Calculations on Ru2Cu (I4/mmm) (on the lattice of Ru2Pt) with DFT-PBEsol (remark: doubtful) yield an electron-phonon coupling constant λ of 0.396.